First-principles data

Task: estimate the transition-state theory on HSE06-D3(BJ)//r2SCAN+rVV10 result for the reaction [C6H6N]* + MoCl5 → Cl* + [C6H6N]MoCl4 at a full inhibitor layer of aniline (bound by aniline + OH* → C6H6N* + H2O; 3.3 per nm²) on hydroxylated (0001) surface of hexagonal La2O3 with 10.0 OH groups per nm² (at a gas pressure of 10 Pa, in a 1.20 nm² simulation cell) (remark: not checked against measurements; from a constrained structure, not a true saddle; its electronic state is in doubt; other bonds change too; the constraint may raise the top; the slab has a lower form; the surface has many forms, and lower ones may exist; with estimated vibrations).
Answer: log10 of the reverse rate constant in s⁻¹ at 400 °C -4.9

Q: What does transition-state theory on optB88-vdW//r2SCAN+rVV10 give for the reaction O-H* + Ru(EtCp)2 → O-Ru(EtCp)* + EtCpH (Ru(EtCp)2 = bis(ethylcyclopentadienyl)ruthenium) at a full inhibitor layer of 1,2,4-triazole (bound by triazole + OH* → C2H2N3* + H2O; 3.4 per nm²), less one molecule per cell, on a-SiO2 slab with 4.1 surface OH per nm² (at a gas pressure of 10 Pa, in a 1.45 nm² simulation cell) (remark: not checked against measurements; one patch of a glass that a learned potential made; the slab has a lower form; with estimated vibrations)?
A: The log10 of net reaction events per site per second at 150 °C, disregarding competing reactions is -14.3.

Q: What does rev-vdW-DF2//r2SCAN+rVV10 give for the reaction SiH2(NEt2)2 → C8H21N2Si* + H* (by C-H scission; SiH2(NEt2)2 = bis(diethylamino)silane) at a full inhibitor layer of aniline (bound by aniline → C6H6N* + ½ H2; 5.4 per nm²), less one molecule per cell, on clean Cu(111) surface (1.48 nm² of surface per supercell) (remark: not checked against measurements)?
A: The ΔE‡ relative to the separated reactants is 1.91 eV, the activation barrier relative to the adsorbed state is 2.45 eV, the inhibitor-induced shift in transition-state energy (inhibited minus uninhibited surface, each at its best site) is 2.13 eV and the reaction energy to the adsorbed products, relative to the separated reactants is 1.50 eV.

Task: estimate the transition-state theory on r2SCAN+rVV10 result for the reaction O-H* + HfCl4 → O-HfCl3* + HCl at a full inhibitor layer of hexafluoroacetylacetone (enol) (bound by Hhfac + OH* → C5HO2F6* + H2O; 2.5 per nm²), less one molecule per cell, on a-HfO2 slab with 6.7 surface OH per nm² (at a gas pressure of 10 Pa, in a 1.19 nm² simulation cell) (remark: not checked against measurements; one patch of a glass that a learned potential made; the reference layer relaxed to a lower form; with estimated vibrations).
Answer: k_B T² d ln k/dT for the reaction from the adsorbed state at 250 °C 0.77 eV, log10 A (s⁻¹), reaction from the adsorbed state, 250 °C 13.1, log k (base 10, k in s⁻¹) for the surface reaction from the adsorbed state at 250 °C 5.7, log10 of the reverse rate constant in s⁻¹ at 250 °C 10.3, activation energy from the local Arrhenius slope for gaseous product desorption at 250 °C 0.51 eV and log10 of the prefactor of desorption of the gaseous product in s⁻¹ at 250 °C 14.2

Q: What does optB88-vdW//r2SCAN+rVV10 give for the reaction [C6H5S]* + Mo(CO)6 → [C6H5S]Mo(CO)5* + CO at a full inhibitor layer of benzenethiol (bound by PhSH → C6H5S* + ½ H2; 2.8 per nm²) on clean (100)-oriented TiN surface (1.78 nm² of surface per supercell) (remark: not checked against measurements; an unconfirmed saddle)?
A: The ΔE‡ relative to the separated reactants is 0.49 eV.

Task: estimate the transition-state theory on r2SCAN+rVV10 result for the reaction O-H* + Ru(PhEt)(Et-chd) → O-Ru(Et-chd)(PhEt·H)* (Ru(PhEt)(Et-chd) = (1-ethyl-1,4-cyclohexadiene)(ethylbenzene)ruthenium) on a-InGaZnO4 slab with 6.9 surface OH per nm² (at a gas pressure of 10 Pa, in a 1.16 nm² simulation cell) (remark: this method missed its lab check on sticking probabilities; a higher saddle may lie on the way; a lower path may exist; an unconfirmed saddle; crowded by its periodic images; from a constrained structure, not a true saddle; one patch of a glass that a learned potential made; the slab has a lower form; with estimated vibrations).
Answer: log10 A (s⁻¹), reaction from the adsorbed state, 250 °C 12.0 and log k (base 10, k in s⁻¹) for the surface reaction from the adsorbed state at 250 °C 0.4

Q: What does r2SCAN+rVV10 give for tetrakis(tert-butoxo)hafnium adsorbed on pristine amorphous Al2O3 (1.11 nm² of surface per supercell) (remark: crowded by its periodic images; one patch of a glass that a learned potential made)?
A: The difference in cell dipole moment, after minus before adsorption (positive if its positive end points outward) is 0.80 e Å, the vibrational zero-point term in the adsorption energy is 0.13 eV and the harmonic-limit adsorption entropy at 250 °C, 1 bar is -296 J/(mol K).

Q: What does transition-state theory on rev-vdW-DF2//r2SCAN+rVV10 give for the reaction [C4H9S]* + Ru(tmm)(CO)3 → [C4H9S]Ru(tmm)(CO)2* + CO (Ru(tmm)(CO)3 = tricarbonyl(trimethylenemethane)ruthenium) at a full inhibitor layer of butanethiol (bound by BuSH → C4H9S* + ½ H2; 6.1 per nm²) on clean W(110) surface (at a gas pressure of 10 Pa, in a 1.48 nm² simulation cell) (remark: not checked against measurements; from a constrained structure, not a true saddle; the final products' energy is unknown; with estimated vibrations)?
A: The log10 of net reaction events per site per second at 150 °C, disregarding competing reactions is -102.8, the log10 of net reaction events per site per second at 250 °C, disregarding competing reactions is -83.8 and the log10 of net reaction events per site per second at 350 °C, disregarding competing reactions is -70.9.